{"compound": "Re3Os13", "space_group": "Amm2", "method": "DFT (r2SCAN)", "density ρ [g/cm³]": 22.18, "energy above the convex hull of competing phases [meV atom⁻¹]": 181, "cohesive energy E_c [eV atom⁻¹]": 7.90, "total density of states (TDOS) at E_F [per eV per atom]": 0.82}
{"compound": "δ1-lithium zinc phosphate", "method": "DFT (r2SCAN)", "density ρ [g/cm³]": 3.37, "energy above the convex hull of competing phases [meV atom⁻¹]": -20, "cohesive energy E_c [eV atom⁻¹]": 4.87}
{"compound": "TlAgO2", "space_group": "#166", "method": "r2SCAN+rVV10", "density ρ [g/cm³]": 8.91, "energy above the convex hull of competing phases [meV atom⁻¹]": 4, "cohesive energy E_c [eV atom⁻¹]": 3.39, "total density of states (TDOS) at E_F [per eV per atom]": 0.13}
{"compound": "Sc2NiGe", "space_group": "P21/m", "method": "DFT (r2SCAN)", "density ρ [g/cm³]": 5.15, "energy above the convex hull of competing phases [meV atom⁻¹]": 32, "cohesive energy E_c [eV atom⁻¹]": 4.89, "total density of states (TDOS) at E_F [per eV per atom]": 0.17}
{"compound": "KBa3Bi4O12", "space_group": "#25", "method": "DFT (r2SCAN)", "density ρ [g/cm³]": 7.61, "energy above the convex hull of competing phases [meV atom⁻¹]": 0, "cohesive energy E_c [eV atom⁻¹]": 4.31, "total density of states (TDOS) at E_F [per eV per atom]": 0.11}
{"compound": "Cu4Al7", "space_group": "#139", "method": "DFT (r2SCAN)", "density ρ [g/cm³]": 4.78, "energy above the convex hull of competing phases [meV atom⁻¹]": 115, "cohesive energy E_c [eV atom⁻¹]": 3.80, "total density of states (TDOS) at E_F [per eV per atom]": 0.36}
{"compound": "BiInS", "space_group": "C2/m", "method": "rev-vdW-DF2", "density ρ [g/cm³]": 6.62, "energy above the convex hull of competing phases [meV atom⁻¹]": 49}
{"compound": "Mn3V2Si3O12 garnet", "method": "r2SCAN+U", "density ρ [g/cm³]": 4.34, "energy above the convex hull of competing phases [meV atom⁻¹]": 14}
{"compound": "AgHgSBr", "space_group": "#51", "lab value": "AgHgSBr (orthorhombic): density 6.59 g/cm³ (X-ray density)", "method": "r2SCAN+rVV10", "density ρ [g/cm³]": 6.70, "energy above the convex hull of competing phases [meV atom⁻¹]": 10, "cohesive energy E_c [eV atom⁻¹]": 2.47}
{"compound": "NaNb3O8 (sodium triniobate)", "space_group": "#14", "method": "DFT (r2SCAN)", "density ρ [g/cm³]": 4.87, "energy above the convex hull of competing phases [meV atom⁻¹]": -14, "cohesive energy E_c [eV atom⁻¹]": 6.44}
{"compound": "Hg3BeS4", "space_group": "I-42m", "method": "DFT (r2SCAN)", "density ρ [g/cm³]": 6.84, "energy above the convex hull of competing phases [meV atom⁻¹]": 50, "cohesive energy E_c [eV atom⁻¹]": 2.56}
{"compound": "Bi2Sn2S5", "space_group": "#164", "method": "r2SCAN+rVV10", "density ρ [g/cm³]": 5.94, "energy above the convex hull of competing phases [meV atom⁻¹]": 58, "cohesive energy E_c [eV atom⁻¹]": 3.47}
{"compound": "CuAl5", "space_group": "Cmcm", "method": "DFT (r2SCAN)", "density ρ [g/cm³]": 3.45, "energy above the convex hull of competing phases [meV atom⁻¹]": 38, "cohesive energy E_c [eV atom⁻¹]": 3.71, "total density of states (TDOS) at E_F [per eV per atom]": 0.29}
{"compound": "BaAuGa", "space_group": "#198", "method": "DFT (r2SCAN)", "density ρ [g/cm³]": 7.93, "energy above the convex hull of competing phases [meV atom⁻¹]": -42, "cohesive energy E_c [eV atom⁻¹]": 3.50, "total density of states (TDOS) at E_F [per eV per atom]": 0.23}
{"compound": "CaBi2O6", "space_group": "#162", "method": "DFT (r2SCAN)", "density ρ [g/cm³]": 6.93, "energy above the convex hull of competing phases [meV atom⁻¹]": 29, "cohesive energy E_c [eV atom⁻¹]": 4.08}
{"compound": "Sr10Bi4O3", "space_group": "#139", "method": "r2SCAN+rVV10", "density ρ [g/cm³]": 5.94, "energy above the convex hull of competing phases [meV atom⁻¹]": 78, "cohesive energy E_c [eV atom⁻¹]": 3.96, "total density of states (TDOS) at E_F [per eV per atom]": 0.37}
{"compound": "Sr(N3)2 (strontium azide)", "space_group": "#70", "lab value": "density 2.73 g/cm³", "method": "DFT (r2SCAN)", "density ρ [g/cm³]": 2.73, "energy above the convex hull of competing phases [meV atom⁻¹]": 60, "cohesive energy E_c [eV atom⁻¹]": 4.59}
{"compound": "Ba2YGaTe5", "space_group": "#36", "method": "DFT (r2SCAN)", "density ρ [g/cm³]": 5.44, "energy above the convex hull of competing phases [meV atom⁻¹]": 7, "cohesive energy E_c [eV atom⁻¹]": 4.04}
{"compound": "Ba2Pd", "space_group": "Pnma", "method": "DFT (r2SCAN)", "density ρ [g/cm³]": 5.56, "energy above the convex hull of competing phases [meV atom⁻¹]": 81, "cohesive energy E_c [eV atom⁻¹]": 3.10, "total density of states (TDOS) at E_F [per eV per atom]": 0.77}
{"compound": "AgCdAlTe3", "space_group": "#8", "method": "DFT (r2SCAN)", "density ρ [g/cm³]": 5.41, "energy above the convex hull of competing phases [meV atom⁻¹]": 19, "cohesive energy E_c [eV atom⁻¹]": 2.85}
{"compound": "Sc4P3S", "space_group": "I4/mmm", "method": "DFT (r2SCAN)", "density ρ [g/cm³]": 3.42, "energy above the convex hull of competing phases [meV atom⁻¹]": 0, "cohesive energy E_c [eV atom⁻¹]": 5.51, "total density of states (TDOS) at E_F [per eV per atom]": 0.22}
{"compound": "BaPd2Bi", "space_group": "#62", "method": "DFT (r2SCAN)", "density ρ [g/cm³]": 8.97, "energy above the convex hull of competing phases [meV atom⁻¹]": 6, "total density of states (TDOS) at E_F [per eV per atom]": 0.36}
{"compound": "Y5Sb4S", "space_group": "#87", "method": "r2SCAN+rVV10", "density ρ [g/cm³]": 5.75, "energy above the convex hull of competing phases [meV atom⁻¹]": 23, "cohesive energy E_c [eV atom⁻¹]": 5.16, "total density of states (TDOS) at E_F [per eV per atom]": 0.21}
{"compound": "MgHg2ZnSe4", "space_group": "#82", "method": "DFT (r2SCAN)", "density ρ [g/cm³]": 6.24, "energy above the convex hull of competing phases [meV atom⁻¹]": 16, "cohesive energy E_c [eV atom⁻¹]": 2.47}